| formula | symmetry | case | theory | remark | result |
|---|---|---|---|---|---|
| Mn at the symmetric (10-12)[1-210] tilt GB in Ru (hcp) | - | areal solute density 1.46 atoms/nm² | DFT-PBEsol | the same calculation in r2SCAN missed its lab check | minimum segregation energy over all sites, relative to the most stable bulk Ru site (negative if bound) -0.53 eV |
| amorphous In-Ga-Zn oxide (In:Ga:Zn = 4:1:1) | - | In atom (neighbours O at 2.13, 2.22, 2.25, 2.27 and 2.36 Å; H at 1.91 Å; nearest metal Ga at 3.17 Å; 1.91 Å from the defect) at an O vacancy holding one H (charge +1; as H on metal; the missing O was bonded to 3 In and 1 Ga; nearest metals In at 2.1 Å, Ga at 2.2 Å, In at 2.3 Å, In at 2.7 Å and Zn at 3.0 Å) | LAK ΔSCF on r2SCAN geometries | not checked against measurements; a learned potential made the glass; without the cell's charged background, about 0.2 eV higher per unit of positive charge | indium 3d core-level binding energy minus its mean value in the film without defects 0.54 eV |
| 4H-silicon carbide | - | Mo_Si defect, 4H, Si(k) site, q = +2, defect concentration 1×10²⁰ cm⁻³, free-carrier scattering neglected | PBEsol (partly with r2SCAN force constants) + T-matrix and Boltzmann transport | the same calculation in r2SCAN missed its lab check on dopants that give free carriers; the defect's scattering is probably a little low; from a small supercell, whose images affect the defect strongly | average inverse phonon lifetime due to defects at 2 THz 0.98 ns⁻¹; average inverse phonon lifetime due to defects at 3 THz 8.1 ns⁻¹; average inverse phonon lifetime due to defects at 4 THz 110 ns⁻¹; average inverse phonon lifetime due to defects at 6 THz 240 ns⁻¹; average inverse phonon lifetime due to defects at 8 THz 100 ns⁻¹; average inverse phonon lifetime due to defects at 12 THz 95 ns⁻¹ |
| gas-phase ion-pair formation e⁻ + In(allyl) → In⁺ + allyl⁻ + e⁻ | - | - | CCSD(T)//ωB97X-D3(BJ) | not checked against measurements; a structure keeps a stray imaginary mode | thermodynamic threshold (T = 0 K) 7.19 eV |
| cubic yttrium oxide | Ia-3, no. 206 | Va_Y defect, charge 0, spin 1/2, on the Y site with 6 O at a mean 2.28 Å, about C2 symmetry, nucleus: Y with 6 O at 2.19 to 2.61 Å, 2.61 Å from the atom with the most spin, mean of 2 alike | r2SCAN on HSE06 geometries | the isotropic part lacks core polarization | A_iso(⁸⁹Y) 1.91 MHz; ⁸⁹Y dipolar hyperfine coupling constant T (A∥ = A_iso + 2T) -0.17 MHz |
| aqueous cleavage of the Si-As bond of Si(OH)3-AsH2 (a cluster model of arsenic-doped silicon) by HF2⁻ | - | 3 extra explicit H2O, [etchant] = 1 M, associative pathway | PBE0-D3(BJ)/SMD//B3LYP-D4 | this method missed its lab check; in ωB97M-V/SMD it lies below a neighboring minimum, so is no barrier from that side | Gibbs free energy of TS2 (Si–As bond cleavage) relative to the separated reactants at 25 °C 36.4 kJ mol⁻¹; G(TS3, H transfer) − G(isolated reactants) at 25 °C 8.7 kJ mol⁻¹ |
| the reaction Ni(CH2CHCH2)(Cp)* → Ni(CH2CHCH2)* + (Cp)* on Ni-terminated δ-Ni2Si(100) (axes b < a < c) | - | - | harmonic transition-state theory on RPBE//rev-vdW-DF2 | the saddle has no imaginary mode on a rigid slab | lg(k_fwd/s⁻¹) at 200 °C 11.7; lg(k_fwd/s⁻¹) at 300 °C 12.1; lg(k_fwd/s⁻¹) at 400 °C 12.3; log₁₀(k_−1/s⁻¹), reverse step, per site with θ = 1 for each reacting adsorbate, T = 300 °C 9.0; log10 of the reactive sticking coefficient at 300 °C 0.0 |
| HfO2:Sr (Pca2₁, 3.12% cation-site substitution, 1.56% of O sites vacant for charge balance) | - | (001) film under 0% biaxial strain, one quasirandom Hf31SrO63 supercell, lowest of the unconstrained polarization-reversal paths found, 32 f.u. reversed | HSE06 on r2SCAN+rVV10 geometries | - | calculated energy gap (at the transition state) 5.34 eV |
| BCl3 adsorbed at the bare (001) face of monoclinic HfO2 | - | molecular adsorption, coverage 0.95 nm⁻² | r2SCAN+rVV10 | not checked against measurements; the surface is metastable, as it has a lower form; at best metastable, as a reacted form is lower in r2SCAN+rVV10; a bond of the surface opens | adsorption energy (negative if bound) -3.03 eV |
| precursor complex for gas-phase conversion of MoO2Br2 and SiH(OSiH3)3 into MoH(O)2Br and SiBr(OSiH3)3 | - | singlet; second reactant: a molecular model of a hydride; surface modeled: silica | PW6B95-D3(BJ)//ωB97X-D3(BJ) | not checked against measurements | H_rel (298 K, separated reactants as zero) -33.8 kJ mol⁻¹ |
| Σ7 (321)[-111] symmetric tilt grain boundary in bcc Nb | - | - | DFT-r2SCAN | not checked against measurements | Griffith work of fracture to the crystal's plain, relaxed surfaces 3.87 J/m^2; work of separation of the perfect crystal along the grain boundary planes 4.88 J/m^2 |
| diffusion of the Sc self-interstitial along the coincidence interface of Al3Sc(111) with N-terminated TiN(111) | - | 1:4 lattice match, 0° rotation, strains of -3.4% and -3.4% in TiN | RPBE | the same calculation in r2SCAN missed its lab check; an idealized interface; the defect's lowest form includes an antisite, and might come apart; a path might leave an antisite behind | migration barrier along [10-1] 2.40 eV; migration barrier along [-12-1] 2.40 eV; excess migration barrier over bulk for the easiest direction 1.61 eV; migration barrier in the easiest direction minus the bulk's, plus the segregation energy -0.24 eV |
| solid Ru(C6H4N)(C5H5) (C6H4N has SMILES [N-]=C=C1C=CC=C1) | - | molecular crystal, space group P212121, 4 formula units per primitive cell, hypothetical packing copied from the Fe analogue | rev-vdW-DF2 | this method missed its lab check on differences between like compounds; this functional's sublimation energies depend on the pseudopotentials | sublimation energy at 0 K without ZPE 105.5 kJ mol⁻¹; Δ_subH at 298 K 99.5 kJ mol⁻¹; crystal dissociation energy into unrelaxed monomers 106.8 kJ mol⁻¹; molecular relaxation energy (gas-phase minimum minus isolated molecule at its crystal geometry) -1.3 kJ mol⁻¹ |
| free-standing rs-MgO(210) (bulk space group Fm-3m, thickness of 16 cation layers) | - | bare surfaces | r2SCAN+rVV10 | not checked against measurements | average bond length of 4-fold coordinated surface O 2.06 Å; ⟨q_Bader⟩ of surface O_4c -1.66 e; average bond length of 5-fold coordinated surface O 2.04 Å; ⟨q_Bader⟩ of surface O_5c -1.66 e |
| NaTl-type LiZn | Fd-3m | (111) top surface, current along [10-1], single crystal with fully diffuse surfaces | r2SCAN + a Boltzmann size-effect model | not checked against measurements; its bulk resistivity comes from a calculation that missed its lab check | resistivity of a 5 nm wide square wire at 295 K 24.9 micro-ohm cm; resistivity of a 10 nm wide square wire at 295 K 15.8 micro-ohm cm; resistivity of a 20 nm wide square wire at 295 K 11.3 micro-ohm cm |
| a-TiO2 slab with 4.1 surface OH per nm² | - | reaction [C5H5N]H* + Ru(EtCp)2 → [C5H5N]Ru(EtCp)* + EtCpH (Ru(EtCp)2 = bis(ethylcyclopentadienyl)ruthenium) at a full inhibitor layer of pyridine (bound by pyridine + H* → C5H6N*; 1.4 per nm²), less one molecule per cell,, 1.46 nm² supercell, gas pressure 10 Pa | transition-state theory on r2SCAN+rVV10 | not checked against measurements; one patch of a glass that a learned potential made; with estimated vibrations | log10 of the prefactor of the reaction from the adsorbed state in s⁻¹ at 250 °C 13.0; log10(k/s⁻¹) from the adsorbed state at 250 °C -6.3 |
| gaseous SbCl2(OMe) | - | name: dichloro(methoxo)antimony | ωB97X-D3(BJ) | - | zero-point vibrational energy 1.215 eV; smallest harmonic wavenumber 51 1/cm; maximum harmonic wavenumber ν̃_max 3148 1/cm |
| amorphous Al2O3 with 7.2 OH per nm² | - | reaction O-H* + Mo(PhEt)2 → O-Mo(PhEt)(PhEt·H)* (Mo(PhEt)2 = bis(ethylbenzene)molybdenum) at a full inhibitor layer of bis(dimethylamino)dimethylsilane (bound by SiMe2(NMe2)2 + H* → SiC4H12N* + C2H7N; 1.8 per nm²), 1.11 nm² cell | rev-vdW-DF2//r2SCAN+rVV10 | not checked against measurements; a spectator ligand has slipped on or left its metal; an unconfirmed saddle; one patch of a glass that a learned potential made; the slab has a lower form | transition-state energy referenced to the reactants at infinite separation 2.52 eV; transition-state energy difference between the inhibited and uninhibited surfaces (inhibited − uninhibited, each at its best site) 2.05 eV |
| EtSH adsorbed on hydroxylated bixbyite In2O3(111), with 3.4 bridging OH per nm² | - | coverage 0.56 per nm², reacted: split into C2H5S (on In) and H (on O), 1 S-H bond opened | rev-vdW-DF2//r2SCAN+rVV10 | not checked against measurements; other products may be lower | energy of reactive adsorption from the gas phase, negative for exothermic adsorption -1.16 eV |
| gaseous BiS | - | name: bismuth monosulfide | B2GP-PLYP-D3(BJ)//ωB97X-D3(BJ) | not checked against measurements | IE_v 7.53 eV; adiabatic ionization energy (AIE) 7.61 eV; vertical electron affinity (VEA) 1.38 eV; electron affinity E(optimized neutral) − E(optimized anion) 1.59 eV; VDE (anion) 1.51 eV |
| single H atom bound to the Co/Si-terminated CoSi(100) slab already carrying 14.1 extra Si adatoms per nm² | - | surface cell area 1.56 nm² | RPBE//rev-vdW-DF2 | the same calculation in rev-vdW-DF2 missed its lab check on clean surfaces; the clean surface's cell may differ in width | shift in adsorption energy vs. the clean surface (positive if weaker) -0.27 eV |
| α-cristobalite SiO2(101) slab bearing 4.9 NH2 per square nanometer of surface | - | band of the umbrella of CH3 bonded to C (3 modes per cell) at the reacting site after the step N-H* + Hf(NEtMe)4 → N-Hf(NEtMe)3* + HNEtMe, cell area 1.6 nm² | r2SCAN+rVV10 | not checked against measurements; one of several forms of this termination; the product may have lower forms | absolute IR intensity A per cell (E-field perpendicular to the surface) 2.8 km/mol |
| Mo (110), bare | - | bis(ethylcyclopentadienyl)ruthenium adsorbed on a full inhibitor layer of trimethoxy(propyl)silane (bound by Si(nPr)(OMe)3 → SiC5H13O2* + CH2O* + ½ H2; 2.0 per nm²), less one molecule per cell,, 1.54 nm² supercell | transition-state theory on rev-vdW-DF2//r2SCAN+rVV10 | not checked against measurements; with estimated vibrations | Ea(molecular desorption, 250 °C) in the Arrhenius rate law 1.78 eV; log10 of the rate coefficient for molecular desorption in s⁻¹ at 150 °C -2.8; log10 of the rate coefficient for molecular desorption in s⁻¹ at 250 °C 1.3; log10 of the rate coefficient for molecular desorption in s⁻¹ at 350 °C 4.0 |
| gas-phase silylation TS for ZnCl2 + SiH2Cl2 → Zn(SiHCl2)Cl + HCl | - | singlet-state reaction | ωB97X-D3(BJ) | - | magnitude of the imaginary vibrational frequency 1126 1/cm; d(Zn–H) of the additional bond between the reactants 1.75 Å; Mayer bond order of the additional Zn–H bond between the two reactants 0.21; net Hirshfeld charge on the first reactant moiety 0.01 e |
| amorphous Ga-Zn oxide (Ga:Zn = 5:1) | - | O atom (of those within 4 Å) whose 1s level changes most at an O vacancy holding one H (charge +1) | DFT-r2SCAN | such values missed their lab check; a learned potential made the glass; some sites include a lasting rearrangement of the glass | mean magnitude of the ¹⁷O quadrupolar coupling constant C_Q over 6 sites 5.00 MHz; smallest magnitude of C_Q = e²qQ/h for ¹⁷O among 6 sites 3.85 MHz; greatest magnitude of C_Q = e²qQ/h for ¹⁷O among 6 sites 5.94 MHz; 1σ width of the distribution of oxygen-17 quadrupolar coupling (C_Q) magnitudes over 6 sites 0.69 MHz |
| elementary step CH3C(CH)(CH3)NH2* + * → CH3C(C)(CH3)NH2* + H* on Ir(111) | - | - | RPBE//rev-vdW-DF2 | not checked against measurements | reaction energy E_rxn, non-interacting separate adsorbates -0.10 eV |
| nickel monoaluminide | Pm-3m, no. 221 | constant hydrostatic P = 4 GPa, tension ∥ [100], other σij relaxed, σ and ε referenced to the state under P alone | DFT-r2SCAN | - | volume change at 15% tensile strain 2.5 %; volume change at 17.5% tensile strain 2.9 %; volume change at 20% tensile strain 3.4 %; volume change at 22.5% tensile strain 3.8 %; volume change at 25% tensile strain 4.3 %; volume change at 27.5% tensile strain 5.1 % |
| electron-attachment-induced cleavage of vapor-phase TeOCl into neutral TeCl and the atomic oxygen anion | - | - | B2GP-PLYP-D3(BJ)//ωB97X-D3(BJ) | not checked against measurements | thermodynamic threshold (T = 0 K) 2.17 eV |
| a-Ta2O5 slab with 4.7 surface OH per nm² | - | bis(ethylbenzene)molybdenum adsorbed, 1.27 nm² supercell | transition-state theory on r2SCAN+rVV10 | not checked against measurements; crowded by its periodic images; one patch of a glass that a learned potential made; the slab has a lower form | Ea(molecular desorption, 250 °C) in the Arrhenius rate law 1.28 eV; log10 of the prefactor of molecular desorption in s⁻¹ at 250 °C 18.5; log10 of the rate coefficient for molecular desorption in s⁻¹ at 150 °C 3.2; log10 of the rate coefficient for molecular desorption in s⁻¹ at 250 °C 6.1; log10 of the rate coefficient for molecular desorption in s⁻¹ at 350 °C 8.1; log10 of the rate coefficient for molecular desorption in s⁻¹ at 450 °C 9.5 |
| the gas-phase ligand exchange WF6 + SiCl4 → WClF5 + SiCl3F | - | - | transition-state theory with Eckart tunneling on PBE0-D3(BJ)//ωB97X-D3(BJ) | not checked against measurements | log10 of the high-pressure-limit rate constant (cm³ molecule⁻¹ s⁻¹) at 100 °C -34.3; log10 of the high-pressure-limit rate constant (cm³ molecule⁻¹ s⁻¹) at 200 °C -30.1; log10 of the high-pressure-limit rate constant (cm³ molecule⁻¹ s⁻¹) at 300 °C -27.4; log10 of the high-pressure-limit rate constant (cm³ molecule⁻¹ s⁻¹) at 400 °C -25.4 |
| free pair of neutral cobalt and rhenium atoms | - | lowest-energy electronic solution found, vs. two non-interacting atoms | scalar-relativistic ωB97M-V | not checked against measurements; lacks spin-orbit coupling, which matters here | two-body interaction energy at 1 Å separation 133.6 eV; two-body interaction energy at 1.1 Å separation 79.12 eV; two-body interaction energy at 1.2 Å separation 46.46 eV; two-body interaction energy at 1.3 Å separation 27.13 eV; two-body interaction energy at 1.4 Å separation 15.87 eV; two-body interaction energy at 1.5 Å separation 9.423 eV |
| As dangling bond (back-bonds to one As, one Ga and one In) near Al2O3 on In0.5Ga0.5As(001) with an As-terminated surface | - | 1.4 Å into the In0.5Ga0.5As from interface 2, the lower As-terminated (001) face of In0.5Ga0.5As against Al2O3, total charge 0, reaction: As-H → bare As + H on a nearby anion | HISS + transition-state theory with a kT/h prefactor | one path at one site in one model; not checked against measurements | log10 of the zero-point-energy-corrected forward reaction frequency in Hz (s⁻¹) at 125 °C 4.1; log10 of the zero-point-energy-corrected forward reaction frequency in Hz (s⁻¹) at 400 °C 7.9 |